Computed values

With harmonic transition-state theory on RPBE//rev-vdW-DF2, we obtain for the reaction PH* → H* + P* on Ni/Si-terminated NiSi(010) (axes b < a < c) a log10 of the forward rate constant in s⁻¹ (200 °C) of 11.8, a log10 of the forward rate constant in s⁻¹ (300 °C) of 12.0, a log10 of the forward rate constant in s⁻¹ (400 °C) of 12.2 and a log10 of the backward rate constant in s⁻¹ (300 °C, per site at unit coverages) of 8.4.